Calculated properties

| Formula | Symmetry | Method | Highest zone-centre vibration of the computed cell [cm⁻¹] | Energy of mixing from PtPb4 and PdPb4 in the Ccce structure [meV/atom] |
|---|---|---|---|---|
| Pb8PtPd | C222 | SevenNet-0 (machine-learned potential) | 112.5 | 3.321 |